Calculated properties

1. Sr3Cr2O8 (R-3m), +1.5% uniaxial strain along [0001], other dimensions held: PBEsol DOS near E_F (about ±0.4 eV) 0.383 states/eV per atom, spin polarization ratio near the Fermi energy 97.83 %, strain energy 1.776 meV/atom, tension-positive uniaxial stress 2.905 GPa
2. Ni4Ru2WNbSi10 (C2), P = 4.5 GPa: PBEsol DOS near E_F (about ±0.4 eV) 0.284 states/eV per atom
3. Co4SrBaP8 (P4/mmm), (001) in-plane biaxial strain of +3%, no out-of-plane cell relaxation: r2SCAN DOS near E_F (about ±0.4 eV) 0.553 states/eV per atom, mean in-plane stress σ_∥ (positive = tensile) 6.983 GPa
4. Cu2Au9Mn (P4/mmm): r2SCAN DOS near E_F (about ±0.4 eV) 0.315 states/eV per atom, spin polarization ratio near the Fermi energy -18.86 %, largest local spin magnetic moment μ_spin 4.272 Bohr magnetons
5. Ba2Fe13O22 (Cmce): r2SCAN DOS near E_F (about ±0.4 eV) 0.244 states/eV per atom, spin polarization ratio near the Fermi energy 4.51 %, largest local spin magnetic moment μ_spin 4.027 Bohr magnetons
6. Ni4La4Ge2AsP (Imm2): PBEsol DOS near E_F (about ±0.4 eV) 0.707 states/eV per atom
7. Mo3SnSe2Te6 (P3m1): vdW-DF-cx DOS near E_F (about ±0.4 eV) 0.227 states/eV per atom
8. Zn2CoFeZr8 (I4/mmm): HSE06 DOS near E_F (about ±0.4 eV) 0.606 states/eV per atom, spin polarization ratio near the Fermi energy -14.92 %, largest local spin magnetic moment μ_spin 2.172 Bohr magnetons
9. HgCu2GeS4 (Ama2): PBEsol DOS near E_F (about ±0.4 eV) 0.336 states/eV per atom, relative energy vs. I-42m ordering 88.11 meV/atom
10. NbMo2VSe8 (P2/m): r²SCAN+rVV10 DOS near E_F (about ±0.4 eV) 0.711 states/eV per atom
11. ZnNiCoO4 (Imma), P = 10 GPa: r2SCAN DOS near E_F (about ±0.4 eV) 0.259 states/eV per atom, spin polarization ratio near the Fermi energy 87.26 %, largest local spin magnetic moment μ_spin 0.969 Bohr magnetons
12. Ca3FeRuSe8 (R3m): r2SCAN DOS near E_F (about ±0.4 eV) 0.426 states/eV per atom, spin polarization ratio near the Fermi energy 8.03 %, largest local spin magnetic moment μ_spin 3.188 Bohr magnetons
13. Mo2CrNbC2N2 (P-3m1): SG4 DOS near E_F (about ±0.4 eV) 0.409 states/eV per atom
14. HfReSe3Te (Pm): HSE06 DOS near E_F (about ±0.4 eV) 0.382 states/eV per atom
15. Fe3Ta (Fm-3m): LDA DOS near E_F (about ±0.4 eV) 0.750 states/eV per atom, spin polarization ratio near the Fermi energy -19.62 %, largest local spin magnetic moment μ_spin 2.465 Bohr magnetons
16. WZrN2 (P-6): PBEsol DOS near E_F (about ±0.4 eV) 0.166 states/eV per atom
17. NbHf3O8 (Cmmm), uniaxial strain ∥ [001]: -1%: HSE06 (remark: doubtful: a missing or small moment may come from starting with too little spin, or none) DOS near E_F (about ±0.4 eV) 0.254 states/eV per atom
18. HfTa2Pt2S10 (C2/m), +4.5% biaxial strain in the (001) plane, other dimensions held: rev-vdW-DF2 DOS near E_F (about ±0.4 eV) 0.335 states/eV per atom, strain energy 25.86 meV/atom, mean in-plane stress σ_∥ (positive = tensile) 4.296 GPa
19. TiCr2AlC2 (P63/mmc): rVV10 DOS near E_F (about ±0.4 eV) 0.677 states/eV per atom, spin polarization ratio near the Fermi energy 16.60 %, largest local spin magnetic moment μ_spin 0.751 Bohr magnetons
20. Co2WNb2Ti (I4mm), (001) in-plane biaxial strain of +3%, no out-of-plane cell relaxation: PBEsol DOS near E_F (about ±0.4 eV) 1.157 states/eV per atom, strain energy 38.87 meV/atom, mean in-plane stress σ_∥ (positive = tensile) 13.38 GPa
21. ZrTiSi2 (Pmm2): PBEsol DOS near E_F (about ±0.4 eV) 0.572 states/eV per atom
22. TiAlMo12 (P2/m): r2SCAN DOS near E_F (about ±0.4 eV) 0.596 states/eV per atom
23. TaGd6O12 (R-3): OFR2 DOS near E_F (about ±0.4 eV) 0.248 states/eV per atom, spin polarization ratio near the Fermi energy 94.67 %, largest local spin magnetic moment μ_spin 6.611 Bohr magnetons
24. Ti6NbAl5 (P2/m): LDA DOS near E_F (about ±0.4 eV) 0.857 states/eV per atom